Simulation summary

compound & space group & method & bulk modulus [GPa] \\
\hline
Sn2Ge2S7Se & P3m1, trigonal & PET-OMAD-S+D3(BJ) (machine-learned potential) & 47 \\